Computed values

We ran r2SCAN on NiAl (CsCl prototype), Σ3 (112)[1-10] symmetric tilt grain boundary, Ag on Ni site (0.80 nm² per solute atom) (remark: not checked against measurements) and found that its segregation energy from a substitutional site in bulk NiAl (negative if bound) (most stable site) is -0.35 eV.